Computed values

At the rev-vdW-DF2 level, TaI5 in Pnma, no. 62 shows a minimum I-Ta distance of 2.656 Å.